Simulation summary

SrZr(PO4)2 in P-1, F_O defect, 2i position, fractional coordinates 0.31, 0.9, 0.58; DFT-HSE06; (1+/1-) defect level above the top of the valence band 4.55 eV; (1+/1-) defect level below the bottom of the conduction band 1.54 eV
Ba3SrO4 in Cmmm, O_i defect; r²SCAN with HSE06 band edges (remark: further charges may be stable); (0/2-) defect level above the top of the valence band 2.07 eV; (0/2-) defect level below the bottom of the conduction band 1.33 eV
Mg3TeSe2 in Cc, Se_i defect; DFT-HSE06; (2+/1+) defect level above the top of the valence band 0.63 eV; (2+/1+) defect level below the bottom of the conduction band 2.61 eV; (1+/0) defect level above the top of the valence band 0.65 eV; (1+/0) defect level below the bottom of the conduction band 2.60 eV; (0/2-) defect level above the top of the valence band 2.64 eV; (0/2-) defect level below the bottom of the conduction band 0.60 eV
Li3AlN2 in Ia-3, Mg on Al's site; DFT-HSE06 (remark: further charges may be stable); (0/1-) defect level above the top of the valence band 0.63 eV; (0/1-) defect level below the bottom of the conduction band 3.52 eV
InP, V_In defect; r²SCAN+rVV10 with HSE06 band edges (remark: further charges may be stable); (1+/3-) defect level above the top of the valence band 1.03 eV; (1+/3-) defect level below the bottom of the conduction band 0.39 eV
ZnBe2S3 in Fdd2, V_S defect, Wyckoff site 16b, x = 0.02, y = 0.42, z = 0.62; DFT-HSE06; (2+/0) defect level above the top of the valence band 1.64 eV; (2+/0) defect level below the bottom of the conduction band 2.46 eV; (0/1-) defect level above the top of the valence band 3.86 eV; (0/1-) defect level below the bottom of the conduction band 0.24 eV; (1-/2-) defect level above the top of the valence band 3.94 eV; (1-/2-) defect level below the bottom of the conduction band 0.16 eV
monoclinic ZrO2 in P2_1/c, Sc_Zr-Ca_Zr; DFT-r2SCAN (remark: the host may rearrange around Ca_Zr–Sc_Zr(-1)); (1-/3-) defect level above the top of the valence band 0.86 eV
low quartz (SiO2), Mg_Si-B_Si; DFT-r2SCAN (remark: the host may rearrange around B_Si–Mg_Si(+2)); (2+/0) defect level above the top of the valence band -0.55 eV
beta-BaCu4S3, Co_Cu defect, 8f site at (0, 0.5, 0.13); DFT-HSE06 (remark: The perfect crystal gains by a distortion that a defect or a carrier set off in another calculation, so it is probably unstable at 0 K, and these numbers are for the undistorted form); (1+/0) defect level above the top of the valence band 0.36 eV; (1+/0) defect level below the bottom of the conduction band 0.52 eV
SrZn2O3 in Immm, La_Sr defect; DFT-HSE06; (1+/0) defect level above the top of the valence band 2.97 eV; (1+/0) defect level below the bottom of the conduction band 0.01 eV
CuZn2AlSe4 in I-42m, Al vacancy; DFT-HSE06; (0/1-) defect level above the top of the valence band 0.82 eV; (0/1-) defect level below the bottom of the conduction band 1.42 eV; (1-/2-) defect level above the top of the valence band 1.02 eV; (1-/2-) defect level below the bottom of the conduction band 1.22 eV; (2-/3-) defect level above the top of the valence band 1.46 eV; (2-/3-) defect level below the bottom of the conduction band 0.78 eV
BaZn(CO3)F2 in P6_3/m, V_Zn defect; r²SCAN with HSE06 band edges; (1-/2-) defect level above the top of the valence band 2.44 eV; (1-/2-) defect level below the bottom of the conduction band 4.71 eV
SrMg2Sb2 in P-3m1, Al on Mg's site; DFT-HSE06; (1+/0) defect level above the top of the valence band 1.48 eV; (1+/0) defect level below the bottom of the conduction band 0.02 eV
HfO2 in Pca2_1, W_Hf defect; PBE0; (2+/1+) defect level above the top of the valence band 3.38 eV; (1+/0) defect level above the top of the valence band 3.82 eV; (0/1-) defect level above the top of the valence band 5.25 eV; (1-/3-) defect level above the top of the valence band 5.57 eV
MgIn2SnAs4 in I-42m, Zr_In defect; DFT-HSE06; (1+/0) defect level above the top of the valence band 0.92 eV; (1+/0) defect level below the bottom of the conduction band 0.00 eV
ZnBeSe2 in I-42d, Li_Zn defect; r²SCAN with HSE06 band edges (remark: further charges may be stable); (0/1-) defect level above the top of the valence band 0.29 eV; (0/1-) defect level below the bottom of the conduction band 3.31 eV
CdSiAsP in Cc, H_i defect; r²SCAN with HSE06 band edges; (1+/1-) defect level above the top of the valence band 1.10 eV; (1+/1-) defect level below the bottom of the conduction band 0.72 eV
Rb2Se2 in P-62m, Sb_Se defect, Wyckoff site 4h, x = 1/3, y = 2/3, z = 0.2; DD-RSH-CAM; (1+/0) defect level above the top of the valence band 1.68 eV; (1+/0) defect level below the bottom of the conduction band 1.55 eV; (0/1-) defect level above the top of the valence band 2.46 eV; (0/1-) defect level below the bottom of the conduction band 0.77 eV
Ag2CdSiTeSe3 in Cm, N_Te defect; DD-RSH-CAM; (0/1-) defect level above the top of the valence band 0.10 eV; (0/1-) defect level below the bottom of the conduction band 1.42 eV
HfSiO4 in I4_1/amd, Al_Si-Al_Si; PBE0 (remark: the host may rearrange around Al_Si–Al_Si(+2); the host may rearrange around Al_Si–Al_Si(+1)); (2+/1+) defect level above the top of the valence band 0.39 eV
SrGa2O4 in P2_1, Si_Ga defect, 2a site at (0.22, 0.67, 0.72); DD-RSH-CAM; (1+/0) defect level above the top of the valence band 6.74 eV; (1+/0) defect level below the bottom of the conduction band 0.06 eV
SrThBr6 in Pmma, Th_Sr defect; r²SCAN+rVV10 with HSE06 band edges (remark: further charges may be stable); (2+/1+) defect level above the top of the valence band 2.81 eV; (2+/1+) defect level below the bottom of the conduction band 1.00 eV
Cd2SnGeP4 in I-4, Al_Sn defect; DFT-HSE06 (remark: further charges may be stable); (1+/1-) defect level above the top of the valence band 0.03 eV; (1+/1-) defect level below the bottom of the conduction band 1.37 eV
Ag2Ga2TeS3 in C2, V_Te defect; r²SCAN with HSE06 band edges; (2+/0) defect level above the top of the valence band 0.76 eV; (2+/0) defect level below the bottom of the conduction band 1.15 eV; (0/1-) defect level above the top of the valence band 1.23 eV; (0/1-) defect level below the bottom of the conduction band 0.68 eV; (1-/2-) defect level above the top of the valence band 1.66 eV; (1-/2-) defect level below the bottom of the conduction band 0.26 eV
Lu3Ga5O12 in Ia-3d, Mg_Ga defect, 16a site at (0, 0, 0); DFT-HSE06 (remark: further charges may be stable); (0/1-) defect level above the top of the valence band 0.67 eV; (0/1-) defect level below the bottom of the conduction band 4.53 eV
3R beta-CuSCN in R3m, Si on N's site; r²SCAN with HSE06 band edges; (1+/0) defect level above the top of the valence band 0.50 eV; (1+/0) defect level below the bottom of the conduction band 2.92 eV; (0/1-) defect level above the top of the valence band 1.41 eV; (0/1-) defect level below the bottom of the conduction band 2.01 eV
alpha-Al2O3 in R-3c, La on Al's site next to interstitial Cu; DFT-HSE06 (remark: La_Al–Cu_i(+4) may not be converged); (4+/3+) defect level above the top of the valence band 0.01 eV; (4+/3+) defect level below the bottom of the conduction band 8.10 eV
Na2CuH3 in Cmce, Cu_i defect; r²SCAN with HSE06 band edges; (1+/1-) defect level above the top of the valence band 2.66 eV; (1+/1-) defect level below the bottom of the conduction band 0.98 eV
pyrope garnet Mg3Al2Si3O12, Al_Si defect; DFT-HSE06 (remark: further charges may be stable); (1+/0) defect level above the top of the valence band 0.35 eV; (1+/0) defect level below the bottom of the conduction band 6.70 eV; (0/1-) defect level above the top of the valence band 0.89 eV; (0/1-) defect level below the bottom of the conduction band 6.16 eV
La3InO6 in Cmc2_1, H_i defect; DD-RSH-CAM; (1+/1-) defect level above the top of the valence band 4.24 eV; (1+/1-) defect level below the bottom of the conduction band 1.20 eV
HfZrO4 in Pc, V_Zr-Ta_Hf, ordered alloy phase; DFT-HSE06 (remark: some electrons of Ta_Hf–v_Zr(-7) may be the host's own; Ta_Hf–v_Zr(-7) may not be converged; Ta_Hf–v_Zr can rearrange into a lower defect); (4-/7-) defect level above the top of the valence band 5.56 eV; (4-/7-) defect level below the bottom of the conduction band 0.03 eV
Li2In2SiSe6 in Cc, V_In defect, 4a site at (0.34, 0.07, 0.01); DFT-HSE06 (remark: further charges may be stable); (1-/3-) defect level above the top of the valence band 1.90 eV; (1-/3-) defect level below the bottom of the conduction band 0.56 eV